DFT results

## amorphous In-Zn oxide (In:Zn = 1:3), Zn atom (bonded to 4 O at 1.91 to 2.06 Å), defect-free, quenched sample 5
r2SCAN results
remark: such values missed their lab check; a learned potential made the glass
⁶⁷Zn C_Q: 29.0 MHz
quadrupolar asymmetry: 0.66

## fluorinated monoclinic HfO2(-111), with 18.3 F per nm², P atom (bonded to 3 H, and to Hf of the surface) of intact adsorbed PH3, coverage 0.76 per nm²
r2SCAN ΔSCF on r2SCAN+rVV10 geometries results
remark: not checked against measurements; the surface is metastable, as it has a lower form; a bond of the surface opens
E_B(P 2p3/2) − E_B(P 2p3/2 of P bonded to 3 H in gas-phase PH3): 0.44 eV
initial-state contribution to the phosphorus 2p3/2 chemical shift from phosphorus with 3 bonded hydrogen neighbours in PH3 vapour: 2.00 eV
final-state contribution to the P 2p3/2 core-level shift relative to P bonded to 3 H in gas-phase PH3: -1.56 eV

## corundum-type Ga2O3, Cr(Ga) defect, defect conc. 1E20/cm³, zero charge, 3 unpaired e⁻
HSE06 (partly with r2SCAN force constants) + T-matrix and Boltzmann transport results
remark: the same calculation in r2SCAN missed its lab check; leaves out scattering by the defect's spin or reorientation
in-plane (⊥ c) lattice thermal conductivity at room temperature: 13.9 W/m·K
lattice thermal conductivity along the c axis at room temperature: 15.4 W/m·K

## a-Al2O3-coated a-InGaZnO4, Al atom (bonded to 4 O at 1.78 to 1.86 Å and 1 Cl at 2.49 Å; bonded to the added Cl; at the interface) at an O vacancy with added 2 Cl (charge +2; 1.2 Å into the amorphous InGaZnO4 from the interface) in a stack
PBEsol ΔSCF on HSE06 geometries results
remark: atoms' shifts narrowly missed their lab check; one small model of the interface; includes a wider rearrangement of the stack; the frozen core made Al's shifts 12% off in test molecules
defect-induced shift in the Al 2p binding energy of the same atom: 1.24 eV
Al 2p chemical shift due to initial-state effects, relative to the same atom in the defect-free system: 1.26 eV
final-state term of ΔE_B(Al 2p) relative to the same atom in the defect-free model: -0.02 eV